Formula  System  Theory  Remark  Triply degenerate eigenvalue of the elastic dipole tensor (q = +1, E_F = E_v, > 0 for dilatation of the crystal) [eV]
gallium antimonide-I  Te_Sb, lowest-energy configuration for each charge state  DD-r²SCAN  not checked against measurements  2.2